With PBEsol, we obtain for substitutional arsenic on the germanium site in La5Rh2Ge (Fmmm) (1/4 substitution) a near-Fermi-level density of states (DOS, window half-width ≈ 0.4 eV) of 0.905 states/eV per atom.
With MACE-MPA-0 (machine-learned potential), we obtain for WRu2Si (P4/mmm) a cell volume per atom of 13.7 Å^3/atom.